{"formula": "NiRh2F11", "sg": "Iba2", "xc": "HSE06", "sizes of the largest moments within atomic spheres (Ni) [μB]": 1.77, "sizes of the largest moments within atomic spheres (Rh) [μB]": 0.79, "sizes of the largest moments within atomic spheres (F) [μB]": 0.16}